First-principles data

* low-density a-InGaZnO4 (ρ = 5.53 g/cm³), O atom (bonded to 2 Ga and 1 Zn at 1.83 to 1.86 Å), quenched, defect-free, sample ID 8: r2SCAN with semicore states (remark: such values missed their lab check; a learned potential made the glass) ¹⁷O QCC (C_Q) 4.87 MHz
* SiH* → H* + Si* on Ru(0001): rev-vdW-DF2 (remark: not checked against measurements) surface reaction energy ΔE, each adsorbate in its own cell -0.24 eV
* SiH2Br2 adsorbed on Mo(110): rev-vdW-DF2 (remark: this method missed its lab check on binding energies; some starts fell apart, so it may be short-lived) adsorption free energy in the harmonic approximation at 200 °C and 10 Pa -1.48 eV, adsorption free energy in the harmonic approximation at 300 °C and 10 Pa -1.22 eV, adsorption free energy in the harmonic approximation at 400 °C and 10 Pa -0.96 eV
* dried amorphous SiO2, with strained, exposed Si and 1.4 free OH per nm², surface Si atom (bonded to 4 O, and to N of the adsorbate; 1.5 Å below the adsorbate-free surface's top heavy atom) beside intact adsorbed imidazole, coverage 0.69 per nm²: r2SCAN+rVV10 (remark: one small patch, and a learned potential made the glass; the surface is metastable, as it has a lower form) minimum bond distance r_min(Si–O) 1.69 Å, largest bonded Si–O distance 1.74 Å, interatomic distance of the Si-N bond (substrate to adsorbate) 1.87 Å
* monoclinic HfO2, P(Hf), charge +1, C1 symmetry, local vibrational mode: the 3rd highest of 4, mainly a stretch of O-P: RPBE at r2SCAN's lattice (remark: its lab check passed, but had no case like this) ν_harm 926 cm-1
* amorphous Al2O3 surface with 7.2 F atoms per nm², HfCl4 adsorbed, 1.11 nm² periodic slab model: r2SCAN+rVV10 (remark: not checked against measurements; includes a rearrangement of the surface; one patch of a glass that a learned potential made; the slab has a lower form) energy of molecular adsorption, with negative values meaning bound -1.58 eV
* (111)-oriented Si surface in Fd-3m, #227, slab thickness 28.3 Å, interlayer spacing at the cut 2.36 Å, reconstruction cell 3.85 Å × 6.66 Å, Si at a depth of 0.47 Å from the outermost atom: DFT (r2SCAN) Bader charge -0.30 e, nearest-neighbour Si-Si distance 2.279 Å
* clean Cu(111), reaction Ru(EtCp)2 → Ru(EtCp)* + EtCp* (Ru(EtCp)2 = bis(ethylcyclopentadienyl)ruthenium) at a full inhibitor layer of 1-hexyne (bound by BuCCH → C6H9* + ½ H2; 6.1 per nm²), 10 Pa gas pressure, 1.48 nm² cell: transition-state theory on r2SCAN+rVV10 (remark: not checked against measurements; a structure isn't fully relaxed; a surface atom is drawn up, over an unknown barrier; from a constrained structure, not a true saddle; its electronic state is in doubt; with estimated vibrations) log10 A (s⁻¹), reaction from the adsorbed state, 250 °C 13.9, log10(k/s⁻¹) from the adsorbed state at 250 °C -44.4